## Ca4Bi2O (P21/m)
r²SCAN + SOC results
valence spin splitting: 0.00 meV
valence spin splitting coefficient α: 0.00 eV Å
conduction spin splitting: 0.00 meV
conduction spin splitting coefficient α: 0.00 eV Å

## C4H6N2O4S (P-1)
r²SCAN + SOC results
valence spin splitting: 0.00 meV
valence spin splitting coefficient α: 0.00 eV Å
conduction spin splitting: 0.00 meV
conduction spin splitting coefficient α: 0.00 eV Å